Calculated properties

formula & functional & remark & result \\
\hline
single Ti adatom at a densely packed step edge of Au(100) & transition-state theory on r²SCAN+rVV10 & this method missed its lab check on barriers; the adatom is metastable, as it's lower once it enters or rearranges the surface; a lower route may have been missed & k$_{edge}$ per path for hopping along the step foot (T = 25 °C) 8700 s⁻¹; k$_{edge}$ per path for hopping along the step foot (T = 100 °C) 490000 s⁻¹; k$_{edge}$ per path for hopping along the step foot (T = 250 °C) 4.8e+07 s⁻¹; k$_{edge}$ per path for hopping along the step foot (T = 400 °C) 6.1e+08 s⁻¹ \\
a single Sb adatom at a close-packed step of Nb(110) & transition-state theory on RPBE with PBEsol's prefactor & the same calculation in r2SCAN+rVV10 missed its lab check on barriers; the slab's magnetism may be an artefact & k$_{edge}$ per path for hopping along the step foot (T = 25 °C) 2100 s⁻¹; k$_{edge}$ per path for hopping along the step foot (T = 100 °C) 140000 s⁻¹; k$_{edge}$ per path for hopping along the step foot (T = 250 °C) 1.6e+07 s⁻¹; k$_{edge}$ per path for hopping along the step foot (T = 400 °C) 2.2e+08 s⁻¹ \\
a single Ti adatom at a B step (with a triangular microfacet) of Hf(0001) & transition-state theory on r²SCAN+rVV10 with PBEsol's prefactor & this method missed its lab check on barriers; functionals disagree on its spin; the slab's magnetism may be an artefact & k$_{edge}$ per path for hopping along the step foot (T = 25 °C) 7.3e+10 s⁻¹ \\
single Cr adatom at a densely packed step edge of Ni(100) & transition-state theory on RPBE & the same calculation in r2SCAN+rVV10 missed its lab check on barriers & k$_{edge}$ per path for hopping along the step foot (T = 25 °C) 1.1e+08 s⁻¹; k$_{edge}$ per path for hopping along the step foot (T = 100 °C) 9e+08 s⁻¹; k$_{edge}$ per path for hopping along the step foot (T = 250 °C) 9.4e+09 s⁻¹; k$_{edge}$ per path for hopping along the step foot (T = 400 °C) 3.5e+10 s⁻¹ \\
lone Nb adatom at a square-microfaceted A step on Os(0001) & transition-state theory on r²SCAN+rVV10 & this method missed its lab check on barriers & k$_{edge}$ per path for hopping along the step foot (T = 25 °C) 7.7e-07 s⁻¹; k$_{edge}$ per path for hopping along the step foot (T = 100 °C) 0.0046 s⁻¹; k$_{edge}$ per path for hopping along the step foot (T = 250 °C) 91 s⁻¹; k$_{edge}$ per path for hopping along the step foot (T = 400 °C) 22000 s⁻¹ \\
single Ir adatom at a densely packed step edge of W(110) & transition-state theory on RPBE with r²SCAN+rVV10's prefactor & the same calculation in r2SCAN+rVV10 missed its lab check on barriers & k$_{edge}$ per path for hopping along the step foot (T = 25 °C) 34 s⁻¹; k$_{edge}$ per path for hopping along the step foot (T = 100 °C) 5000 s⁻¹ \\
isolated Ni adatom at the B-type step (triangular microfacet) on Ag(111) & transition-state theory on PBEsol with r²SCAN+rVV10's prefactor & the same calculation in r2SCAN+rVV10 missed its lab check on barriers & k$_{edge}$ per path for hopping along the step foot (T = 25 °C) 1.1e+06 s⁻¹; k$_{edge}$ per path for hopping along the step foot (T = 100 °C) 2e+07 s⁻¹; k$_{edge}$ per path for hopping along the step foot (T = 250 °C) 5.7e+08 s⁻¹; k$_{edge}$ per path for hopping along the step foot (T = 400 °C) 3.6e+09 s⁻¹ \\
a single Au adatom at an A step (with a square microfacet) of Zn(0001) & transition-state theory on r²SCAN+rVV10 & this method missed its lab check on barriers & k$_{edge}$ per path for hopping along the step foot (T = 25 °C) 860000 s⁻¹; k$_{edge}$ per path for hopping along the step foot (T = 100 °C) 1.6e+07 s⁻¹; k$_{edge}$ per path for hopping along the step foot (T = 250 °C) 4.7e+08 s⁻¹; k$_{edge}$ per path for hopping along the step foot (T = 400 °C) 3.1e+09 s⁻¹ \\